First-principles data

According to G₀W₀@HSE06 with spin-orbit coupling, Mg2TeS (I-42d) has a signed inversion gap at the G0W0 level (negative when bands are inverted) of 4.26 eV and a G₀W₀ margin of the topological class of 4.26 eV.
At the G₀W₀@HSE06 with spin-orbit coupling level, trigonal Mg₂Ga₂Te₅ (magnesium gallium telluride) (P-3m1, trigonal) shows a signed inversion gap at the G0W0 level (negative when bands are inverted) of 0.90 eV and a G₀W₀ margin of the topological class of 0.90 eV.
According to G₀W₀@HSE06 with spin-orbit coupling, α-As₂Te₃ (C2/m, monoclinic) has a signed inversion gap at the G0W0 level (negative when bands are inverted) of 0.69 eV and a G₀W₀ margin of the topological class of 0.69 eV.
At the G₀W₀@HSE06 with spin-orbit coupling level, gray As shows a signed inversion gap at the G0W0 level (negative when bands are inverted) of -2.10 eV and a G₀W₀ margin of the topological class of 0.47 eV.
According to G₀W₀@HSE06 with spin-orbit coupling, zinc-blende GaBi (F-43m) has a signed inversion gap at the G0W0 level (negative when bands are inverted) of -1.87 eV and a G₀W₀ margin of the topological class of 1.87 eV.
According to G₀W₀@HSE06 with spin-orbit coupling, hexagonal Sr₂ZnSn₃ intermetallic (P6₃/mmc, hexagonal) has a signed inversion gap at the G0W0 level (negative when bands are inverted) of -0.74 eV and a G₀W₀ margin of the topological class of 0.53 eV.
At the G₀W₀@HSE06 with spin-orbit coupling level, triclinic CaAs₃ (calcium arsenide) (P-1, triclinic) shows a signed inversion gap at the G0W0 level (negative when bands are inverted) of 0.00 eV and a G₀W₀ margin of the topological class of 0.00 eV.
At the G₀W₀@HSE06 with spin-orbit coupling level, cubic Hg₃BeTe₄ (mercury beryllium telluride) (P-43m, cubic) shows a signed inversion gap at the G0W0 level (negative when bands are inverted) of 0.85 eV and a G₀W₀ margin of the topological class of 0.85 eV.
At the G₀W₀@HSE06 with spin-orbit coupling level, rhombohedral Y₂SiTe (R-3m, rhombohedral) shows a signed inversion gap at the G0W0 level (negative when bands are inverted) of 0.22 eV and a G₀W₀ margin of the topological class of 0.22 eV.
According to G₀W₀@HSE06 with spin-orbit coupling, orthorhombic LaAsTe (Pnma, orthorhombic) has a signed inversion gap at the G0W0 level (negative when bands are inverted) of 0.62 eV and a G₀W₀ margin of the topological class of 0.62 eV.
At the G₀W₀@HSE06 with spin-orbit coupling level, tetragonal In₂SnTe (indium tin telluride) (I-42d, tetragonal) shows a signed inversion gap at the G0W0 level (negative when bands are inverted) of 0.17 eV and a G₀W₀ margin of the topological class of 0.17 eV.
At the G₀W₀@HSE06 with spin-orbit coupling level, Bi2Te3-type In₂Te₃ shows a signed inversion gap at the G0W0 level (negative when bands are inverted) of -0.26 eV and a G₀W₀ margin of the topological class of 0.26 eV.
At the G₀W₀@HSE06 with spin-orbit coupling level, monoclinic KAs₂ (potassium arsenide) (C2/m, monoclinic) shows a signed inversion gap at the G0W0 level (negative when bands are inverted) of 1.52 eV and a G₀W₀ margin of the topological class of 1.52 eV.
At the G₀W₀@HSE06 with spin-orbit coupling level, zinc-blende InAs (F-43m, cubic) shows a signed inversion gap at the G0W0 level (negative when bands are inverted) of 0.39 eV and a G₀W₀ margin of the topological class of 0.39 eV.
At the G₀W₀@HSE06 with spin-orbit coupling level, rhombohedral Sc₂GeTe (R-3m, rhombohedral) shows a signed inversion gap at the G0W0 level (negative when bands are inverted) of 0.53 eV and a G₀W₀ margin of the topological class of 0.53 eV.
According to G₀W₀@HSE06 with spin-orbit coupling, Cd2SnSe4 (I-4) has a signed inversion gap at the G0W0 level (negative when bands are inverted) of 2.05 eV and a G₀W₀ margin of the topological class of 2.05 eV.
According to G₀W₀@HSE06 with spin-orbit coupling, cubic Ca₃SbN (Pm-3m, cubic) has a signed inversion gap at the G0W0 level (negative when bands are inverted) of 1.53 eV and a G₀W₀ margin of the topological class of 1.53 eV.
According to G₀W₀@HSE06 with spin-orbit coupling, hexagonal CaIn₂As₂ (calcium indium arsenide) (P6₃/mmc, hexagonal) has a signed inversion gap at the G0W0 level (negative when bands are inverted) of 0.75 eV and a G₀W₀ margin of the topological class of 0.75 eV.
According to G₀W₀@HSE06 with spin-orbit coupling, monoclinic Ba₂GeAs₂ (P2₁/c, monoclinic) has a signed inversion gap at the G0W0 level (negative when bands are inverted) of 1.47 eV and a G₀W₀ margin of the topological class of 1.47 eV.
According to G₀W₀@HSE06 with spin-orbit coupling, Ga4As3N (P-43m) has a signed inversion gap at the G0W0 level (negative when bands are inverted) of 0.29 eV and a G₀W₀ margin of the topological class of 0.29 eV.
At the G₀W₀@HSE06 with spin-orbit coupling level, Cs2Th2Te5 (Cmce) shows a signed inversion gap at the G0W0 level (negative when bands are inverted) of 0.70 eV and a G₀W₀ margin of the topological class of 0.70 eV.